Computed values

Crystal & Space group & System & Method & Remark & Result \\
\hline
zincite (OZn) & - & vanadium-on-Zn substitution, total magnetic moment 0 μB for q = +3 and 1 μB for q = +2 & HISS & this method missed its lab check & transition level above valence band (+3/+2) 0.72 eV; transition level below conduction band (+3/+2) 2.74 eV \\
reaction AlH(CH3)2* → AlH(CH3)* + CH3* on Al-terminated γ-TiAl(110) precovered with 10.2 CH3 per nm² & - & surface cell area 1.37 nm² & harmonic transition-state theory on optB88-vdW//rev-vdW-DF2 & the same calculation in rev-vdW-DF2 missed its lab check on clean surfaces' barriers; the layer has a lower arrangement that the search missed; the surface itself rearranges; the layer rearranges into a higher form than its reference, and a lower one may exist; may include a further rebuilding of the surface; may be too fast, as any rise to the separated fragments isn't counted & log10 of the reaction probability per collision from the gas (300 °C, if the layer doesn't block it) -28.0 \\
gallium zinc oxide (amorphous, 5 Ga per 1 Zn) & - & O atom (bonded to 3 Ga at 1.84 to 2.01 Å) (the higher in coupling of 2 such), sample 8, generated by quenching, no defect introduced & r2SCAN with semicore states & such values missed their lab check; a learned potential made the glass & quadrupole coupling C_Q of ¹⁷O 4.75 MHz \\
α-quartz SiO$_{2}$(0001) with 9.7 OH per nm², all in geminal Si(OH)2 pairs & - & etch step (*O)2Si(OH)2 + HF(g) + NH3(g) → (*O)2SiF(OH) + H2O(g) + NH3(g) (HF replacing OH, with NH3 as the proton's relay), 1.44 nm² surface cell & rev-vdW-DF2//r2SCAN+rVV10 & not checked against measurements & reaction energy (from the separated reactants to the separated products) -0.07 eV; reaction energy (from the separated reactants to the adsorbed products, before desorption) -0.72 eV; desorption energy of both gaseous products 0.65 eV \\
Al/Mo-codoped HfO$_{2}$ in the antipolar Pbca phase, 6.25 cation% Al and 3.12 cation% Mo & - & fully relaxed Hf$_{29}$Al$_{2}$MoO$_{64}$ supercell, one special quasi-random structure & PBEsol & not checked against measurements & energy relative to the polar Pca21 phase -1.7 meV per formula unit \\
splitting of SiF$_{2}$CH$_{3}$* into CH$_{3}$* + SiF$_{2}$* on the mixed cobalt/silicon-terminated CoSi$_{2}$(110) surface & - & - & r2SCAN+rVV10//rev-vdW-DF2 & not checked against measurements & reaction energy (each species adsorbed separately) 0.24 eV \\
CH$_{3}$CH$_{2}$CH$_{2}$CH* dissociation to CH$_{3}$CH$_{2}$CH$_{2}$C* + H* at the (111) surface of platinum & - & - & harmonic transition-state theory on RPBE//rev-vdW-DF2 & - & log10 of the forward rate constant in s⁻¹ (200 °C) 10.3; log10 of the forward rate constant in s⁻¹ (300 °C) 10.6; log10 of the forward rate constant in s⁻¹ (400 °C) 10.9; log10 of the backward rate constant in s⁻¹ (300 °C, per site at unit coverages) 3.7 \\
substrate-free ZrO$_{2}$ film 6 cation layers thick, cut parallel to the ($\bar{1}$11) plane of the monoclinic P21/c crystal & - & 1 Zr of the outermost cation layer replaced by Be, with 1 O vacancy, per 44 Å² cell, no adsorbates & r2SCAN+rVV10 & not checked against measurements; the k-mesh can miss a band edge & ionisation energy (face near the dopants) 7.03 eV; ionisation energy (far face) 6.77 eV; electron affinity (face near the dopants) 3.20 eV; electron affinity (far face) 2.94 eV; theoretical band gap (counting any surface states) 3.83 eV \\
alpha-quartz GeO$_{2}$ & P3$_{1}$21, #152 & migration of the B interstitial, path: the lowest for long-range travel along one line, charge +3 & PBEsol & depends on the cell's size; a rival form or path lies close; not checked against measurements & lowest principal value of the saddle's elastic dipole less the ground state's orientation average (positive if it expands the crystal) -4.8 eV; middle principal value of the saddle's elastic dipole less the ground state's orientation average (positive if it expands the crystal) -0.3 eV; highest principal value of the saddle's elastic dipole less the ground state's orientation average (positive if it expands the crystal) 4.0 eV \\
monoclinic HfO$_{2}$ & - & vacancy-Lu pair (V$_{O}$–Lu$_{Hf}$), 3-fold Hf-coordinated O site, mean distance 2.08 Å, total magnetic moment 0 μB for q = +1 and 1 μB for q = 0, metastable configuration for q = 0 & r2SCAN & this method missed its lab check & transition level above valence band (+1/0) 3.16 eV; transition level below conduction band (+1/0) 1.42 eV \\
F-terminated m-HfO$_{2}$($\bar{1}$11) (18.3 F nm⁻²) & - & reaction Hf* + 4 F* + 4 HCOOH(g) → Hf vacancy + Hf(HCOO)4(g) + 4 HF(g) at a top Hf atom (originally bonded to 6 F; already out on the surface, 6.3 Å from its lattice site), 1.31 nm² cell of a rebuilt version of the surface & ωB97M-V//r2SCAN+rVV10 & r2SCAN+rVV10 missed its lab check on which materials etch; the last uptake includes an O atom's return to its site; the surface has many rebuilt forms, and lower ones may exist; the surface is metastable, as it has a lower form & overall reaction energy per atom removed 3.07 eV \\
uncovered (110) face of tungsten & - & band of the symmetric W-O stretch of O bonded to Mo and two W (mixed with the Mo-O stretch of O bonded to Mo and two W; one mode per cell) at the reacting site after the step MoO2Cl2 → MoO2Cl* + Cl*, cell area 1.1 nm² & PBEsol & the product may have lower forms & mean length of the stretching bonds 2.068 Å \\